Simulation summary

A (112) slab of Co$_{5}$Si$_{3}$ (I4/mcm) was studied in DFT-r2SCAN, where its WF equals 4.76 eV.